Within r²SCAN, a Ga atom (bonded to 4 O; 2.76 Å from the defect) at an O vacancy holding one H (charge +1; as H on metal; the missing O was bonded to 3 Ga; nearest metals Ga at 1.6 Å, Ga at 2.1 Å, Ga at 2.7 Å, Ga at 2.8 Å and In at 3.3 Å) in a-InGaZnO4 (cooling rate 3 K/ps) (remark: such values missed their lab check; a learned potential made the glass; includes a lasting rearrangement of the glass) is found to have a quadrupole coupling C_Q of ⁷¹Ga of 14.3 MHz and a field-gradient asymmetry η of 0.79.